We ran r2SCAN ΔSCF on r2SCAN+rVV10 geometries on a surface Ir atom (bonded to 9 Ir, and to Cl of the adsorbate; 1.2 Å below the adsorbate-free surface's top heavy atom; one of 2 alike) beside reacted NbCl5 (split into Cl4Nb (on Ir and O) and Cl (on Ir)) on Ir(111) surface with a 1/4 ML (2×2) oxygen overlayer in fcc hollow sites (coverage 0.98 × 10¹⁴ cm⁻²) (remark: its lab check passed, but had no case like this; other products may be lower) and found that its core-level Ir 4f7/2 binding energy (from the Fermi level, calibrated to one measured line) is 60.62 eV, its core-level Ir 4f7/2 binding-energy shift (relative to the substrate's own line) is -0.19 eV, its initial-state part of the Ir 4f7/2 shift (relative to the substrate's own line) is -0.22 eV and its final-state (screening) part of the Ir 4f7/2 shift (relative to the substrate's own line) is 0.03 eV.